Simulation summary

PBEsol run on ZrAg₄, thin (110)-oriented layer, about 14 Å thick ({210} on the underlying cubic axes), with Zn for the outermost Ag finished: work function φ = 4.57 eV
vdW-DF-C09 run on LaPd₂GeSb (space group Cmme), Si_Ge, 1 in 6 (remark: doubtful: it includes the strain energy of another functional's geometry) finished: substitutional energy = -0.15 eV